Task: estimate the PBE0-D3(BJ) result for gaseous Y(NEtMe)3.
Answer: central-atom-to-ligand Y-N distance 2.161 Å, IAO atomic charge at the Y center 1.20 e and QTAIM charge on the central Y 2.07 e